Simulation summary

When Te2O2SeS (space group Pm) is calculated with r²SCAN+D3(BJ), the harmonic mean of the directional hole effective masses is 0.728 m_0 and the median energy of optical excitations is 4.199 eV.